At the HSE06+D3(BJ) level, YZnAsS [R-3m] shows a conduction-band effective mass of 0.16 mₑ.
At the EV93 level, Na2Fe2OSe2 [I4/mmm] shows a magnetic moment of 1.14 μB/atom.
At the LDA level, TiVMoPt [F-43m] shows a calculated E_gap of 0.00 eV.
According to PET-MAD-S 1.6 (machine-learned potential), LuInSe2 [R3m] (-0.5% biaxial strain in the (0001) plane) (remark: without LO-TO splitting) has a top zone-centre optical mode of 166 cm⁻¹.
At the HSE06 level, SrAlGaS2Se2 [Ama2] (remark: doubtful: it includes the strain energy of another functional's geometry) shows an alloy formation enthalpy from the Cccm parent compounds SrGa2S2Se2 and SrAl2S2Se2 of 0.967 meV atom⁻¹.
According to GW (G0W0 from r2SCAN), Mg3ZnGe4O12 [C2] has a calculated E_gap of 5.11 eV.
At the HSE06 level, Ir2RhZn [Pmm2] shows a density of states N(E) averaged over approximately EF ± 0.2 eV of 0.643 states/eV per atom and a Fermi velocity averaged over the Fermi surface of 4.307 10⁵ m/s.
According to LDA, LaCu2SnGe [I4mm] has an atomic volume of 18.9 Å3/atom.
At the B1WC level, TiRhAs [F-43m] shows a calculated Eg (direct) of 2.460 eV.
According to r²SCAN, Ti3Mo4 [R3m] has a density ρ of 7.909 g/cm³, an average nearest-neighbor distance of 2.627 angstrom, a lattice parameter a of 4.496 angstrom, a unit-cell parameter c of 18.97 angstrom and an avg. 1NN shell distance (Ti site) of 2.885 angstrom.
At the SCAN level, Rh2In3 [P-3m1] (-1.6% uniaxial strain along [0001]) shows a density of states N(E) averaged over approximately EF ± 0.2 eV of 0.633 states/eV per atom.
At the PBEsol level, PbGe3 [R-3m] (on the lattice of SnGe3) shows a density of states N(E) averaged over approximately EF ± 0.2 eV of 0.128 states/eV per atom.
At the revTPSS level, TaNS [R-3m] (remark: doubtful: it includes the strain energy of another functional's geometry) shows a heat of formation of -1.01 eV atom⁻¹.
According to r²SCAN, CsVI3 [P6_3/mmc] (remark: not the ground state) has a lowest optical phonon frequency at Γ (imaginary shown as negative) of 23.21 cm⁻¹.
According to PET-MAD-S 1.6 (machine-learned potential), ZnPtSb [F-43m] has a bulk modulus K of 100 GPa.
At the WC level, CdPdAu6 [I4/mmm] (remark: doubtful: it includes the strain energy of another functional's geometry) shows a heat of formation of -0.12 eV atom⁻¹.